First-principles data

* isolated nickel adatom on a two-layer pseudomorphic nickel film on the (111) surface of copper: RPBE (remark: the same calculation in r2SCAN+rVV10 missed its lab check on metal adatoms; the added element's arrangement is assumed) adsorption energy relative to the free atom (negative = bound) -3.177 eV
* a single Cu adatom on Ru(0001) with Sn in a quarter of its top layer: PBEsol (remark: the same calculation in r2SCAN+rVV10 missed its lab check on metal adatoms; the added element's arrangement is assumed) adsorption energy relative to the free atom (negative = bound) -3.384 eV